{"compound": "gaseous InMe2(OSiH3)", "system": "name: dimethyl(siloxo)indium", "method": "binary-encounter-Bethe (BEB) theory on G0W0 levels//ωB97X-D3(BJ)", "remark": "this method missed its lab check", "maximum total EI cross section [Å²]": 16.9}
{"compound": "gaseous ZnEt", "system": "name: ethylzinc", "method": "binary-encounter-Bethe (BEB) theory on Hartree-Fock orbitals with an ωB97M-V threshold", "remark": "this method missed its lab check", "maximum total EI cross section [Å²]": 9.11}
{"compound": "gaseous InCpMe", "system": "name: (cyclopentadienyl)(methyl)indium", "method": "binary-encounter-Bethe (BEB) theory on G0W0 levels//ωB97X-D3(BJ)", "remark": "this method missed its lab check", "maximum total EI cross section [Å²]": 20.8}
{"compound": "gaseous MoHF", "system": "name: fluorohydridomolybdenum", "method": "binary-encounter-Bethe (BEB) theory on G0W0 levels//ωB97X-D3(BJ)", "remark": "not checked against measurements", "maximum total EI cross section [Å²]": 7.59, "electron energy E_max at peak ionization cross section [eV]": 78}
{"compound": "gaseous GaMe(NiPr2)", "system": "name: (diisopropylamido)(methyl)gallium", "method": "binary-encounter-Bethe (BEB) theory on Hartree-Fock orbitals with an ωB97M-V threshold", "remark": "this method missed its lab check", "maximum total EI cross section [Å²]": 24.0}
{"compound": "gaseous CN", "system": "name: cyano radical", "method": "binary-encounter-Bethe (BEB) theory on G0W0 levels//ωB97X-D3(BJ)", "remark": "this method missed its lab check", "maximum total EI cross section [Å²]": 3.18}
{"compound": "gaseous CHFBr2", "system": "name: dibromofluoromethane", "method": "binary-encounter-Bethe (BEB) theory on Hartree-Fock orbitals with an ωB97M-V threshold", "remark": "this method missed its lab check", "maximum total EI cross section [Å²]": 10.2}
{"compound": "gaseous GaH2(AsH3)", "system": "name: (arsine)dihydridogallium", "method": "binary-encounter-Bethe (BEB) theory on Hartree-Fock orbitals with an ωB97M-V threshold", "remark": "this method missed its lab check", "maximum total EI cross section [Å²]": 9.38}